Relaxed structures from a DFT study of P at the Σ5 (210)[001] symmetric tilt grain boundary in bcc W

They can include metastable forms and reference structures, such as a clean host or a free molecule. Learned potentials proposed many of the starting structures, and made any amorphous part.

A periodic cell (1 P and 145 W atoms), relaxed in r2SCAN with the first 21 atoms held:
146
Lattice="12.676 0 0 0 7.0861 0 0 0 26.4684" pbc="T T T"
W 3.169 1.642 0
W 10.769 1.749 0.143
W 0.669 1.755 0.319
W 5.544 4.136 1.034
W 2.366 4.169 1.057
W 8.754 4.179 1.052
W 11.907 4.211 1.064
W 7.132 6.47 1.429
W 4.016 6.428 1.463
W 10.299 6.393 1.517
W 0.834 6.362 1.565
W 5.504 6.362 24.903
W 2.322 6.428 25.006
W 8.715 6.393 24.951
W 11.882 6.47 25.039
W 0.794 4.136 25.435
W 3.972 4.169 25.412
W 7.107 4.211 25.404
W 10.26 4.179 25.416
W 5.669 1.755 26.15
W 8.245 1.749 26.325
W 5.57 1.463 2.299
W 8.788 1.437 2.402
W 2.389 1.419 2.486
W 11.903 1.404 2.526
W 0.801 3.559 3.14
W 3.975 3.575 3.112
W 7.164 3.581 3.11
W 10.335 3.574 3.133
W 5.581 5.737 3.713
W 2.405 5.716 3.759
W 8.736 5.73 3.755
W 11.9 5.713 3.784
W 0.814 0.735 4.528
W 4.003 0.742 4.486
W 10.31 0.744 4.524
W 7.158 0.752 4.478
W 2.404 2.884 5.229
W 5.578 2.889 5.202
W 8.738 2.894 5.236
W 11.9 2.889 5.261
W 0.813 5.022 5.908
W 3.996 5.023 5.885
W 7.159 5.028 5.899
W 10.314 5.027 5.92
W 2.41 0.059 6.611
W 5.588 0.065 6.6
W 8.732 0.066 6.647
W 11.891 0.06 6.644
W 0.813 2.183 7.347
W 3.995 2.186 7.33
W 7.157 2.195 7.356
W 10.316 2.194 7.372
W 2.406 4.316 7.991
W 5.577 4.327 8.004
W 11.902 4.328 8.035
W 8.736 4.337 8.068
W 0.815 6.462 8.731
W 3.991 6.464 8.714
W 7.173 6.471 8.778
W 10.302 6.469 8.799
W 2.404 1.486 9.461
W 5.573 1.491 9.469
W 8.736 1.496 9.529
W 11.905 1.486 9.491
W 0.831 3.628 10.126
W 3.972 3.633 10.113
W 7.141 3.667 10.159
W 10.331 3.662 10.17
W 2.399 5.777 10.736
W 5.538 5.784 10.772
W 11.949 5.775 10.812
W 8.743 5.808 11.057
W 0.811 0.763 11.704
W 3.978 0.781 11.674
W 7.137 0.795 11.723
W 10.336 0.789 11.743
W 2.398 2.941 12.19
W 5.529 2.959 12.189
W 11.938 2.961 12.195
W 8.728 3.054 12.182
W 1.056 5.366 13.03
W 3.853 5.369 12.957
W 6.499 5.348 13.128
W 11.058 5.348 13.194
W 8.727 0.308 13.967
P 8.745 4.765 13.968
W 7.158 2.733 14.308
W 10.278 2.738 14.313
W 0.772 2.915 14.296
W 3.975 2.927 14.283
W 2.376 0.569 14.669
W 5.573 0.59 14.699
W 11.85 0.615 14.731
W 3.974 5.584 15.54
W 0.698 5.595 15.585
W 7.156 5.591 15.686
W 10.264 5.597 15.71
W 2.357 3.48 16.348
W 5.55 3.461 16.344
W 8.708 3.432 16.389
W 11.854 3.459 16.363
W 3.938 1.312 16.928
W 0.782 1.317 16.957
W 7.122 1.294 16.967
W 10.285 1.299 16.987
W 2.358 6.313 17.691
W 5.522 6.316 17.706
W 11.878 6.317 17.737
W 8.703 6.313 17.753
W 0.773 4.184 18.447
W 3.943 4.185 18.422
W 7.11 4.177 18.456
W 10.293 4.178 18.481
W 8.702 2.045 19.13
W 2.357 2.059 19.119
W 5.523 2.054 19.106
W 11.872 2.056 19.131
W 3.93 7.029 19.813
W 7.109 7.024 19.833
W 0.778 7.034 19.851
W 10.297 7.03 19.864
W 2.356 4.92 20.564
W 5.521 4.917 20.553
W 8.702 4.918 20.571
W 11.875 4.919 20.587
W 3.936 2.792 21.216
W 7.11 2.791 21.212
W 0.775 2.796 21.263
W 10.284 2.792 21.259
W 5.519 0.657 21.935
W 2.345 0.662 21.972
W 8.703 0.656 21.962
W 11.873 0.67 22
W 7.109 5.645 22.681
W 0.772 5.672 22.746
W 3.937 5.651 22.688
W 10.285 5.663 22.724
W 5.536 3.507 23.332
W 8.678 3.519 23.35
W 2.37 3.522 23.358
W 11.858 3.525 23.375
W 7.108 1.362 23.945
W 3.95 1.379 23.978
W 10.232 1.398 24.073
W 0.778 1.428 24.164

A periodic cell (1 P and 145 W atoms), relaxed in r2SCAN with the first 21 atoms held:
146
Lattice="12.676 0 0 0 7.0861 0 0 0 26.4684" pbc="T T T"
W 3.169 1.642 0
W 10.769 1.749 0.143
W 0.669 1.755 0.319
W 5.544 4.136 1.034
W 2.366 4.169 1.057
W 8.754 4.179 1.052
W 11.907 4.211 1.064
W 7.132 6.47 1.429
W 4.016 6.428 1.463
W 10.299 6.393 1.517
W 0.834 6.362 1.565
W 5.504 6.362 24.903
W 2.322 6.428 25.006
W 8.715 6.393 24.951
W 11.882 6.47 25.039
W 0.794 4.136 25.435
W 3.972 4.169 25.412
W 7.107 4.211 25.404
W 10.26 4.179 25.416
W 5.669 1.755 26.15
W 8.245 1.749 26.325
W 5.564 1.428 2.301
W 8.783 1.398 2.401
W 2.382 1.377 2.488
W 11.9 1.364 2.527
W 0.798 3.507 3.136
W 3.967 3.521 3.104
W 7.159 3.525 3.094
W 10.334 3.52 3.124
W 5.571 5.672 3.713
W 2.394 5.649 3.77
W 11.897 5.647 3.795
W 8.733 5.663 3.757
W 0.805 0.657 4.534
W 3.991 0.658 4.484
W 7.15 0.67 4.469
W 10.307 0.66 4.52
W 2.393 2.79 5.239
W 5.566 2.793 5.193
W 8.732 2.794 5.226
W 11.894 2.795 5.268
W 0.802 4.917 5.915
W 3.981 4.915 5.886
W 7.149 4.919 5.884
W 10.31 4.921 5.916
W 2.392 7.025 6.624
W 5.569 7.031 6.592
W 8.726 7.032 6.637
W 11.887 7.029 6.662
W 3.978 2.045 7.332
W 7.143 2.056 7.339
W 0.802 2.053 7.361
W 10.306 2.06 7.358
W 2.386 4.177 8.002
W 5.563 4.177 7.983
W 8.719 4.184 8.032
W 11.894 4.185 8.053
W 3.975 6.311 8.708
W 7.144 6.317 8.739
W 0.795 6.317 8.758
W 10.305 6.313 8.785
W 2.394 1.293 9.494
W 5.55 1.297 9.479
W 8.724 1.316 9.525
W 11.883 1.314 9.54
W 3.971 3.433 10.075
W 0.818 3.458 10.123
W 7.116 3.46 10.11
W 10.302 3.481 10.127
W 2.418 5.592 10.773
W 5.52 5.593 10.765
W 8.653 5.591 10.898
W 11.943 5.588 10.92
W 7.104 0.605 11.748
W 0.829 0.598 11.762
W 10.303 0.567 11.802
W 2.408 2.733 12.159
W 5.525 2.735 12.155
W 8.698 2.922 12.179
W 11.904 2.923 12.185
W 3.967 0.304 12.502
P 3.973 4.766 12.503
W 1.693 5.342 13.314
W 6.262 5.35 13.295
W 8.919 5.369 13.466
W 11.715 5.366 13.492
W 10.301 2.939 14.28
W 0.759 2.955 14.28
W 7.168 2.959 14.274
W 3.959 3.053 14.286
W 2.361 0.787 14.737
W 5.561 0.788 14.729
W 8.713 0.766 14.774
W 11.88 0.775 14.792
W 3.959 5.805 15.408
W 0.754 5.778 15.683
W 7.166 5.774 15.672
W 10.297 5.775 15.738
W 8.729 3.627 16.348
W 2.361 3.663 16.306
W 5.553 3.661 16.299
W 11.867 3.63 16.356
W 3.953 1.493 16.936
W 0.787 1.487 16.997
W 7.126 1.485 16.981
W 10.299 1.484 17.013
W 2.386 6.468 17.682
W 5.519 6.468 17.67
W 8.711 6.461 17.744
W 11.883 6.461 17.757
W 3.95 4.335 18.393
W 7.12 4.325 18.438
W 0.788 4.325 18.461
W 10.297 4.314 18.486
W 2.366 2.192 19.106
W 5.531 2.19 19.092
W 8.706 2.183 19.128
W 11.881 2.185 19.142
W 3.942 0.06 19.808
W 7.111 0.058 19.826
W 0.79 0.063 19.866
W 10.299 0.06 19.872
W 5.526 5.024 20.541
W 2.365 5.025 20.561
W 8.703 5.022 20.572
W 11.88 5.023 20.592
W 3.944 2.89 21.21
W 7.112 2.887 21.209
W 0.782 2.888 21.267
W 10.287 2.884 21.263
W 5.524 0.738 21.927
W 2.353 0.745 21.969
W 8.705 0.738 21.959
W 11.876 0.747 22.004
W 3.942 5.717 22.692
W 7.11 5.711 22.685
W 10.289 5.726 22.732
W 0.779 5.736 22.755
W 2.374 3.576 23.35
W 5.537 3.559 23.323
W 8.679 3.572 23.343
W 11.862 3.578 23.368
W 7.111 1.403 23.943
W 3.955 1.419 23.977
W 10.23 1.435 24.072
W 0.783 1.461 24.169

A periodic cell (1 P and 145 W atoms), relaxed in r2SCAN with the first 21 atoms held:
146
Lattice="12.676 0 0 0 7.0861 0 0 0 26.4684" pbc="T T T"
W 3.169 1.642 0
W 10.769 1.749 0.143
W 0.669 1.755 0.319
W 5.544 4.136 1.034
W 2.366 4.169 1.057
W 8.754 4.179 1.052
W 11.907 4.211 1.064
W 7.132 6.47 1.429
W 4.016 6.428 1.463
W 10.299 6.393 1.517
W 0.834 6.362 1.565
W 5.504 6.362 24.903
W 2.322 6.428 25.006
W 8.715 6.393 24.951
W 11.882 6.47 25.039
W 0.794 4.136 25.435
W 3.972 4.169 25.412
W 7.107 4.211 25.404
W 10.26 4.179 25.416
W 5.669 1.755 26.15
W 8.245 1.749 26.325
W 5.561 1.427 2.303
W 8.785 1.397 2.398
W 2.386 1.376 2.49
W 11.904 1.361 2.526
W 0.802 3.505 3.14
W 3.968 3.519 3.107
W 7.159 3.523 3.094
W 10.338 3.518 3.122
W 5.57 5.669 3.717
W 2.398 5.647 3.778
W 11.904 5.644 3.794
W 8.736 5.661 3.753
W 0.813 0.653 4.537
W 3.991 0.658 4.491
W 7.148 0.663 4.467
W 10.313 0.657 4.516
W 2.396 2.788 5.249
W 5.566 2.79 5.196
W 8.734 2.788 5.217
W 11.902 2.79 5.267
W 0.811 4.917 5.923
W 3.982 4.913 5.894
W 7.148 4.912 5.887
W 10.317 4.916 5.909
W 2.398 7.024 6.647
W 5.564 7.027 6.602
W 8.728 7.025 6.621
W 11.902 7.024 6.662
W 3.98 2.048 7.342
W 7.146 2.04 7.336
W 10.313 2.05 7.355
W 0.809 2.052 7.363
W 2.397 4.178 8.034
W 5.56 4.169 7.993
W 8.73 4.171 8.005
W 11.898 4.178 8.048
W 3.971 6.311 8.746
W 7.143 6.303 8.726
W 0.809 6.309 8.787
W 10.321 6.311 8.765
W 2.388 1.31 9.521
W 5.562 1.287 9.489
W 8.722 1.286 9.5
W 11.9 1.309 9.54
W 3.984 3.449 10.104
W 7.138 3.416 10.096
W 0.807 3.471 10.122
W 10.3 3.452 10.116
W 5.577 5.593 10.773
W 8.695 5.592 10.785
W 2.451 5.581 10.893
W 11.869 5.58 10.925
W 0.796 0.567 11.811
W 3.951 0.599 11.77
W 10.321 0.587 11.791
W 7.133 0.582 11.969
W 5.545 2.773 12.158
W 8.716 2.778 12.161
W 2.385 2.91 12.181
W 11.881 2.925 12.189
P 7.113 4.76 12.505
W 4.839 5.411 13.306
W 9.344 5.415 13.339
W 2.162 5.368 13.46
W 11.998 5.368 13.503
W 0.779 2.947 14.285
W 3.907 2.978 14.277
W 7.121 3.019 14.278
W 10.328 2.978 14.282
W 5.521 0.791 14.711
W 8.707 0.795 14.716
W 2.365 0.776 14.766
W 11.866 0.788 14.788
W 7.108 5.814 15.404
W 0.774 5.782 15.726
W 3.899 5.779 15.68
W 10.319 5.784 15.701
W 5.517 3.668 16.292
W 8.711 3.669 16.297
W 2.341 3.634 16.35
W 11.881 3.638 16.358
W 7.112 1.497 16.932
W 0.772 1.489 17.015
W 3.942 1.49 16.979
W 10.28 1.493 16.988
W 2.356 6.465 17.745
W 5.547 6.473 17.664
W 8.678 6.474 17.672
W 11.868 6.465 17.754
W 3.943 4.328 18.442
W 7.112 4.342 18.384
W 0.771 4.319 18.488
W 10.279 4.329 18.456
W 2.356 2.186 19.133
W 5.527 2.195 19.086
W 8.694 2.197 19.094
W 11.86 2.188 19.14
W 3.943 0.063 19.832
W 7.113 0.065 19.799
W 10.276 0.067 19.848
W 0.768 0.066 19.885
W 5.529 5.028 20.537
W 8.693 5.03 20.548
W 2.357 5.025 20.579
W 11.861 5.026 20.589
W 3.942 2.888 21.224
W 7.11 2.896 21.192
W 10.274 2.89 21.248
W 0.768 2.889 21.278
W 5.526 0.742 21.924
W 8.698 0.746 21.943
W 2.345 0.744 21.981
W 11.86 0.749 22.003
W 3.943 5.719 22.698
W 7.11 5.715 22.677
W 10.275 5.729 22.72
W 0.767 5.737 22.763
W 5.539 3.562 23.322
W 8.675 3.576 23.335
W 2.369 3.576 23.355
W 11.853 3.58 23.366
W 7.109 1.407 23.939
W 3.955 1.42 23.979
W 10.223 1.436 24.069
W 0.773 1.462 24.17

A periodic cell (1 P and 146 W atoms), relaxed in r2SCAN with the first 21 atoms held:
147
Lattice="12.676 0 0 0 7.0861 0 0 0 26.4684" pbc="T T T"
W 3.169 1.642 0
W 10.769 1.749 0.143
W 0.669 1.755 0.319
W 5.544 4.136 1.034
W 2.366 4.169 1.057
W 8.754 4.179 1.052
W 11.907 4.211 1.064
W 7.132 6.47 1.429
W 4.016 6.428 1.463
W 10.299 6.393 1.517
W 0.834 6.362 1.565
W 5.504 6.362 24.903
W 2.322 6.428 25.006
W 8.715 6.393 24.951
W 11.882 6.47 25.039
W 0.794 4.136 25.435
W 3.972 4.169 25.412
W 7.107 4.211 25.404
W 10.26 4.179 25.416
W 5.669 1.755 26.15
W 8.245 1.749 26.325
W 5.56 1.433 2.293
W 8.783 1.404 2.387
W 2.383 1.382 2.478
W 11.902 1.367 2.514
W 0.799 3.513 3.128
W 3.965 3.527 3.093
W 7.156 3.532 3.083
W 10.336 3.525 3.108
W 5.566 5.683 3.698
W 8.731 5.675 3.73
W 2.397 5.659 3.756
W 11.901 5.656 3.771
W 7.144 0.683 4.447
W 0.811 0.665 4.513
W 3.99 0.676 4.473
W 10.309 0.674 4.496
W 2.395 2.806 5.221
W 5.563 2.812 5.174
W 8.729 2.811 5.191
W 11.899 2.809 5.237
W 0.809 4.935 5.899
W 3.982 4.934 5.866
W 7.142 4.941 5.859
W 10.307 4.936 5.876
W 2.399 7.043 6.608
W 11.892 7.042 6.618
W 5.559 7.056 6.569
W 8.721 7.055 6.583
W 0.805 2.058 7.316
W 3.976 2.077 7.314
W 7.139 2.086 7.299
W 10.306 2.078 7.321
W 2.401 4.204 7.988
W 5.559 4.207 7.967
W 8.719 4.207 7.973
W 11.883 4.203 7.995
W 3.977 6.341 8.706
W 10.302 6.342 8.71
W 7.137 6.353 8.686
W 0.803 6.332 8.754
W 5.561 1.363 9.447
W 2.388 1.319 9.467
W 11.889 1.317 9.473
W 8.712 1.363 9.454
W 0.799 3.418 9.998
W 3.98 3.483 10.092
W 7.134 3.521 10.084
W 10.29 3.482 10.095
W 5.547 5.65 10.716
W 8.722 5.649 10.718
W 2.448 5.612 10.811
W 11.82 5.613 10.81
W 3.916 0.62 11.718
W 10.351 0.62 11.722
W 7.135 0.712 11.66
P 0.793 4.556 12.136
W 2.388 2.723 12.154
W 11.874 2.723 12.155
W 5.544 2.884 12.165
W 8.717 2.89 12.166
W 0.794 0.374 12.326
W 7.126 5.267 12.853
W 4.703 5.469 13.246
W 9.546 5.48 13.248
W 2.265 5.292 13.756
W 11.985 5.292 13.75
W 0.786 2.94 14.316
W 3.937 2.963 14.281
W 7.126 2.967 14.266
W 10.314 2.965 14.282
W 5.575 0.692 14.711
W 8.674 0.695 14.714
W 2.389 0.81 14.807
W 11.855 0.81 14.813
W 7.122 5.684 15.532
W 10.29 5.75 15.762
W 0.782 5.797 15.808
W 3.953 5.75 15.761
W 5.529 3.586 16.34
W 8.713 3.586 16.343
W 2.358 3.606 16.396
W 11.88 3.608 16.399
W 7.119 1.431 16.964
W 0.778 1.482 17.039
W 3.954 1.457 17.014
W 10.282 1.458 17.019
W 5.55 6.431 17.735
W 8.69 6.432 17.737
W 2.369 6.447 17.801
W 11.864 6.447 17.805
W 7.119 4.288 18.433
W 0.778 4.298 18.517
W 3.948 4.292 18.479
W 10.286 4.292 18.488
W 5.534 2.159 19.127
W 8.701 2.161 19.133
W 2.361 2.163 19.164
W 11.866 2.165 19.169
W 7.12 0.033 19.838
W 0.772 0.049 19.914
W 3.947 0.038 19.869
W 10.284 0.041 19.883
W 2.359 5.003 20.608
W 5.533 5.001 20.573
W 8.699 5.002 20.582
W 11.867 5.004 20.616
W 3.947 2.867 21.248
W 7.115 2.87 21.22
W 0.772 2.872 21.299
W 10.278 2.868 21.271
W 5.53 0.722 21.949
W 2.348 0.727 22.002
W 8.701 0.726 21.968
W 11.864 0.734 22.024
W 3.945 5.703 22.715
W 7.114 5.699 22.695
W 10.28 5.714 22.738
W 0.77 5.724 22.778
W 5.541 3.547 23.338
W 2.371 3.562 23.372
W 8.677 3.561 23.351
W 11.855 3.566 23.382
W 3.956 1.409 23.991
W 7.111 1.395 23.951
W 10.225 1.426 24.08
W 0.775 1.455 24.179

A periodic cell (1 P and 146 W atoms), relaxed in r2SCAN with the first 21 atoms held:
147
Lattice="12.676 0 0 0 7.0861 0 0 0 26.4684" pbc="T T T"
W 3.169 1.642 0
W 10.769 1.749 0.143
W 0.669 1.755 0.319
W 5.544 4.136 1.034
W 2.366 4.169 1.057
W 8.754 4.179 1.052
W 11.907 4.211 1.064
W 7.132 6.47 1.429
W 4.016 6.428 1.463
W 10.299 6.393 1.517
W 0.834 6.362 1.565
W 5.504 6.362 24.903
W 2.322 6.428 25.006
W 8.715 6.393 24.951
W 11.882 6.47 25.039
W 0.794 4.136 25.435
W 3.972 4.169 25.412
W 7.107 4.211 25.404
W 10.26 4.179 25.416
W 5.669 1.755 26.15
W 8.245 1.749 26.325
W 5.56 1.432 2.293
W 8.785 1.404 2.389
W 2.385 1.385 2.478
W 11.901 1.368 2.513
W 0.798 3.514 3.124
W 3.967 3.529 3.095
W 7.158 3.53 3.081
W 10.335 3.527 3.112
W 5.569 5.683 3.699
W 8.731 5.673 3.732
W 2.396 5.663 3.753
W 11.899 5.657 3.771
W 7.146 0.683 4.45
W 0.808 0.671 4.515
W 3.992 0.676 4.47
W 10.306 0.671 4.494
W 2.395 2.81 5.216
W 5.564 2.812 5.175
W 8.729 2.81 5.196
W 11.896 2.81 5.237
W 0.81 4.936 5.888
W 3.981 4.94 5.868
W 7.141 4.936 5.857
W 10.309 4.937 5.888
W 8.717 7.047 6.593
W 11.893 7.044 6.618
W 2.396 7.053 6.598
W 5.567 7.056 6.569
W 0.804 2.077 7.328
W 3.978 2.086 7.306
W 7.142 2.079 7.307
W 10.304 2.061 7.31
W 2.393 4.208 7.984
W 5.557 4.206 7.967
W 8.712 4.204 7.977
W 11.902 4.205 7.995
W 0.806 6.344 8.715
W 7.136 6.341 8.698
W 10.305 6.332 8.748
W 3.975 6.354 8.692
W 5.55 1.363 9.447
W 8.719 1.319 9.462
W 11.887 1.318 9.474
W 2.394 1.363 9.458
W 10.301 3.421 9.996
W 0.811 3.483 10.099
W 3.969 3.52 10.086
W 7.123 3.484 10.087
W 5.557 5.65 10.716
W 2.38 5.651 10.72
W 8.654 5.613 10.803
W 11.955 5.614 10.813
W 0.746 0.621 11.725
W 7.183 0.624 11.71
W 3.968 0.711 11.665
P 10.3 4.559 12.134
W 8.705 2.725 12.152
W 11.895 2.724 12.156
W 2.377 2.885 12.168
W 5.55 2.89 12.165
W 10.296 0.375 12.329
W 3.964 5.268 12.857
W 1.54 5.47 13.249
W 6.385 5.486 13.242
W 8.82 5.291 13.751
W 11.777 5.293 13.754
W 10.295 2.941 14.316
W 0.769 2.963 14.285
W 3.954 2.967 14.267
W 7.145 2.968 14.279
W 2.406 0.694 14.715
W 5.503 0.697 14.711
W 8.687 0.81 14.8
W 11.899 0.811 14.813
W 3.951 5.683 15.535
W 7.119 5.749 15.757
W 0.786 5.751 15.764
W 10.294 5.796 15.808
W 2.36 3.586 16.347
W 5.54 3.586 16.341
W 8.714 3.606 16.392
W 11.87 3.608 16.399
W 3.945 1.43 16.969
W 0.788 1.458 17.024
W 7.111 1.457 17.007
W 10.293 1.481 17.035
W 2.378 6.43 17.745
W 5.515 6.431 17.734
W 8.698 6.448 17.793
W 11.885 6.447 17.806
W 3.944 4.288 18.44
W 0.783 4.292 18.495
W 7.115 4.29 18.472
W 10.292 4.299 18.51
W 2.362 2.161 19.141
W 5.524 2.159 19.126
W 8.701 2.163 19.155
W 11.877 2.165 19.169
W 3.937 0.033 19.848
W 0.784 0.043 19.898
W 7.109 0.037 19.858
W 10.295 0.047 19.899
W 2.361 5.001 20.594
W 5.523 5 20.572
W 8.701 5.004 20.596
W 11.876 5.004 20.617
W 3.94 2.868 21.236
W 7.109 2.868 21.231
W 0.779 2.869 21.29
W 10.284 2.871 21.281
W 5.521 0.722 21.95
W 2.35 0.728 21.992
W 8.703 0.725 21.977
W 11.872 0.734 22.023
W 3.939 5.703 22.71
W 7.109 5.699 22.7
W 10.285 5.716 22.746
W 0.776 5.723 22.77
W 5.537 3.547 23.338
W 2.372 3.563 23.366
W 8.678 3.56 23.356
W 11.859 3.566 23.382
W 3.953 1.41 23.987
W 7.111 1.393 23.955
W 10.23 1.427 24.082
W 0.779 1.454 24.177

A periodic cell (1 P and 146 W atoms), relaxed in r2SCAN with the first 21 atoms held:
147
Lattice="12.676 0 0 0 7.0861 0 0 0 26.4684" pbc="T T T"
W 3.169 1.642 0
W 10.769 1.749 0.143
W 0.669 1.755 0.319
W 5.544 4.136 1.034
W 2.366 4.169 1.057
W 8.754 4.179 1.052
W 11.907 4.211 1.064
W 7.132 6.47 1.429
W 4.016 6.428 1.463
W 10.299 6.393 1.517
W 0.834 6.362 1.565
W 5.504 6.362 24.903
W 2.322 6.428 25.006
W 8.715 6.393 24.951
W 11.882 6.47 25.039
W 0.794 4.136 25.435
W 3.972 4.169 25.412
W 7.107 4.211 25.404
W 10.26 4.179 25.416
W 5.669 1.755 26.15
W 8.245 1.749 26.325
W 5.56 1.433 2.293
W 8.782 1.403 2.387
W 2.385 1.385 2.478
W 11.901 1.369 2.512
W 0.8 3.513 3.124
W 3.967 3.529 3.099
W 7.156 3.531 3.081
W 10.334 3.527 3.109
W 5.567 5.683 3.699
W 8.73 5.676 3.731
W 2.4 5.662 3.755
W 11.901 5.659 3.768
W 0.814 0.671 4.515
W 3.992 0.674 4.471
W 7.143 0.684 4.451
W 10.307 0.675 4.494
W 2.397 2.809 5.221
W 5.564 2.811 5.178
W 8.729 2.812 5.192
W 11.898 2.813 5.233
W 0.808 4.937 5.887
W 3.982 4.935 5.876
W 7.144 4.937 5.857
W 10.309 4.942 5.879
W 2.4 7.043 6.608
W 5.564 7.049 6.578
W 8.715 7.056 6.584
W 11.897 7.053 6.608
W 0.807 2.078 7.328
W 3.98 2.062 7.302
W 7.138 2.08 7.308
W 10.306 2.087 7.314
W 2.383 4.206 7.986
W 5.567 4.205 7.971
W 8.722 4.209 7.975
W 11.892 4.208 7.991
W 0.801 6.344 8.714
W 3.976 6.332 8.74
W 7.139 6.343 8.699
W 10.303 6.356 8.699
W 2.391 1.319 9.467
W 5.554 1.321 9.455
W 8.724 1.364 9.453
W 11.883 1.364 9.465
W 3.971 3.423 9.992
W 0.788 3.484 10.097
W 7.147 3.487 10.089
W 10.302 3.522 10.091
W 8.714 5.651 10.718
W 11.894 5.651 10.724
W 2.32 5.614 10.805
W 5.616 5.615 10.806
W 0.85 0.622 11.722
W 7.085 0.626 11.709
W 10.306 0.713 11.671
W 5.557 2.724 12.15
P 3.963 4.56 12.133
W 2.369 2.724 12.154
W 8.713 2.889 12.167
W 11.888 2.896 12.171
W 3.966 0.374 12.331
W 10.296 5.271 12.862
W 0.042 5.491 13.25
W 7.873 5.478 13.243
W 2.477 5.291 13.75
W 5.436 5.29 13.754
W 3.955 2.942 14.314
W 0.807 2.966 14.283
W 7.108 2.966 14.278
W 10.298 2.968 14.27
W 8.746 0.694 14.711
W 11.842 0.699 14.723
W 2.345 0.809 14.807
W 5.56 0.811 14.799
W 10.291 5.683 15.538
W 0.78 5.748 15.764
W 3.951 5.796 15.805
W 7.127 5.75 15.758
W 8.702 3.585 16.343
W 2.371 3.607 16.398
W 5.529 3.605 16.39
W 11.881 3.587 16.352
W 10.292 1.43 16.974
W 0.77 1.456 17.023
W 3.945 1.481 17.03
W 7.129 1.456 17.008
W 8.726 6.43 17.739
W 11.858 6.43 17.75
W 2.35 6.448 17.8
W 5.542 6.449 17.79
W 10.291 4.288 18.449
W 0.773 4.29 18.496
W 3.945 4.299 18.502
W 7.125 4.291 18.472
W 8.711 2.16 19.133
W 11.867 2.162 19.146
W 2.352 2.163 19.164
W 5.534 2.162 19.15
W 0.763 0.042 19.898
W 3.936 0.045 19.886
W 7.131 0.037 19.859
W 10.295 0.036 19.863
W 2.351 5.003 20.608
W 5.532 5.003 20.587
W 8.711 5.002 20.583
W 11.865 5.002 20.602
W 7.121 2.868 21.232
W 0.767 2.869 21.29
W 3.94 2.87 21.258
W 10.285 2.869 21.259
W 2.34 0.728 22.001
W 5.53 0.721 21.958
W 8.711 0.726 21.969
W 11.863 0.734 22.014
W 3.939 5.705 22.723
W 7.12 5.699 22.7
W 10.286 5.714 22.733
W 0.765 5.723 22.77
W 5.541 3.547 23.343
W 2.367 3.563 23.372
W 8.682 3.559 23.351
W 11.855 3.567 23.376
W 3.954 1.41 23.993
W 7.113 1.393 23.955
W 10.23 1.428 24.076
W 0.776 1.454 24.178
